| Formula | Symmetry | System | Functional | Remark | Result | lab value |
|---|---|---|---|---|---|---|
| HfFe3 | R-3m | - | r²SCAN+rVV10 | - | density of states within about 0.4 eV of the Fermi level 0.877 states/eV per atom; spin polarisation near the Fermi level -56.04 %; largest spin moment on one atom 2.467 μB | - |
| monoclinic AlP$_2$N$_3$ | C2/m | -1% biaxial strain in the (001) plane | vdW-DF-C09 | doubtful | density of states within about 0.4 eV of the Fermi level 0.174 states/eV per atom | - |
| cubic Co$_3$NiSi$_8$ | Pm$\bar{3}$m | -4.5% biaxial strain in the (110) plane | PW91 | - | density of states within about 0.4 eV of the Fermi level 0.273 states/eV per atom | - |
| trigonal Cu$_2$SSe | P3m1 | at 10 GPa | DFT (PBE) | - | density of states within about 0.4 eV of the Fermi level 0.306 states/eV per atom | - |
| Al6NP3Sb2 | P3m1 | at 4.5 GPa | r2SCAN meta-GGA | - | density of states within about 0.4 eV of the Fermi level 0.091 states/eV per atom | - |
| SrHfCo2Ga10 | Pmmm | - | r2SCAN meta-GGA | - | density of states within about 0.4 eV of the Fermi level 0.277 states/eV per atom | - |
| trigonal TaNbN$_2$ | P3m1 | at 20 GPa | revTPSS | - | density of states within about 0.4 eV of the Fermi level 0.283 states/eV per atom | - |
| Sc4Ga3PN8 | Pm | - | DFT-LDA | - | density of states within about 0.4 eV of the Fermi level 0.184 states/eV per atom | - |
| Nb2CN | Imma | - | DFT (PBE) | - | density of states within about 0.4 eV of the Fermi level 0.373 states/eV per atom; energy relative to the P4/mmm order -18.29 meV/atom | - |
| tetragonal HgSn$_2$ZnSe$_4$ | P4/nmm | - | rVV10 | doubtful | density of states within about 0.4 eV of the Fermi level 0.330 states/eV per atom | - |
| hexagonal Hf$_3$Ti$_2$Ga$_3$ | P6$_3$/mcm | +2.4% biaxial strain in the (0001) plane | revPBE | doubtful: the average over energy may be far from the value at the Fermi level itself, and can even change the other way | density of states within about 0.4 eV of the Fermi level 0.935 states/eV per atom | - |
| orthorhombic Mo$_2$WN$_3$ | Cmc2$_1$ | on the lattice of Mo2CrN3 | r2SCAN meta-GGA | - | density of states within about 0.4 eV of the Fermi level 0.397 states/eV per atom | - |
| cubic ReTe$_2$ | Pa$\bar{3}$ | - | AM05 | doubtful | density of states within about 0.4 eV of the Fermi level 0.987 states/eV per atom | - |
| Ga3B3N4P2 | P3m1 | at 1.5 GPa | DFT-LDA | - | density of states within about 0.4 eV of the Fermi level 0.246 states/eV per atom | - |
| cubic CoNi$_3$Cu$_8$ | Pm$\bar{3}$m | -3.6% biaxial strain in the (110) plane, other dimensions held | DFT (PBE) | - | density of states within about 0.4 eV of the Fermi level 0.816 states/eV per atom; spin polarisation near the Fermi level -27.37 %; largest spin moment on one atom 1.442 μB; mean in-plane stress, positive in tension -10.12 GPa | - |
| orthorhombic ZrNbO$_4$ | Pmmn | - | DFT-LDA | doubtful | density of states within about 0.4 eV of the Fermi level 0.514 states/eV per atom | - |
| tetragonal Cr$_2$As | P4/nmm | -2% biaxial strain in the (001) plane | DFT (PBEsol) | doubtful | density of states within about 0.4 eV of the Fermi level 0.798 states/eV per atom; largest spin moment on one atom 1.403 μB | unstrained Cr2As (P4/nmm): ordered moment = 1.2 μB (for Cr, 77 K, Cr II site) |
| hexagonal Zr$_3$Ta$_2$Si$_3$ | P6$_3$/mcm | - | RPBE | - | density of states within about 0.4 eV of the Fermi level 0.555 states/eV per atom | - |
| CuFeSeTe | Pmm2 | +0.8% biaxial strain in the (001) plane | DFT-LDA | - | density of states within about 0.4 eV of the Fermi level 0.399 states/eV per atom; largest spin moment on one atom 2.863 μB | - |
| hexagonal Nb$_5$P$_6$ | P6$_3$/mcm | +1.5% biaxial strain in the (0001) plane | LAK | - | density of states within about 0.4 eV of the Fermi level 0.422 states/eV per atom | - |
| orthorhombic SrCaNi$_5$Zn$_5$ | Cmm2 | +1.5% uniaxial strain along [100] | DFT-LDA | - | density of states within about 0.4 eV of the Fermi level 0.534 states/eV per atom; energy relative to the unstrained cell 1.521 meV/atom; uniaxial stress, positive in tension 2.161 GPa | - |
| Zr2PbSi3 | C2/m | - | DFT (PBE) | - | density of states within about 0.4 eV of the Fermi level 0.337 states/eV per atom | - |
| hexagonal TaNbW$_2$S$_4$Se$_4$ | P$\bar{6}$m2 | -0.8% biaxial strain in the (0001) plane | PBE+D3(BJ) | - | density of states within about 0.4 eV of the Fermi level 0.397 states/eV per atom; energy relative to the unstrained cell 2.039 meV/atom; mean in-plane stress, positive in tension -2.025 GPa | - |
| W3C | Pnma | - | WC | - | density of states within about 0.4 eV of the Fermi level 0.444 states/eV per atom | - |